Computed values

[r2SCAN] Ag2CdGeS4 (Pna2_1): energy of formation = -0.45 eV/atom
[r2SCAN] Ir5In2Sn5 (I4mm): energy of formation = -0.26 eV/atom
[r2SCAN] Sc2Mo (P4/nmm): energy of formation = 0.04 eV/atom
[r2SCAN+rVV10] Mg4CdS5 (R3m): energy of formation = -1.47 eV/atom
[PBE0] orthorhombic perovskite neodymium scandate: energy of formation = -3.66 eV/atom
[r2SCAN+rVV10] Na2PdP (Cmcm): energy of formation = -0.48 eV/atom
[r2SCAN] CaZr2Rh3 (P4/mmm): energy of formation = -0.77 eV/atom
[r2SCAN+rVV10] cadmium gallium selenide (CdGa2Se4) (I4/m): energy of formation = -0.65 eV/atom
[PBE0] TmBiO3 (R3c): energy of formation = -2.44 eV/atom
[r2SCAN+rVV10] Y3Sb2Te (Immm): energy of formation = -1.51 eV/atom
[r2SCAN] Ca2InSbN4 (Pmn2_1): energy of formation = -0.49 eV/atom
[r2SCAN] KCuZrSe3 (Cmcm): energy of formation = -1.33 eV/atom